First-principles data

| Formula | Symmetry | Case | Method | Result |
|---|---|---|---|---|
| Al4BiAs2Sb | R3m | (11-20) surface, 8.5 Å film | GGA-PBE | theoretical band gap E$_g$ 0.8 eV |
| Pd$_2$Zn$_3$Ca | #65 | - | PET-OMat-S (machine-learned potential) | volume per atom 18 Å3/atom |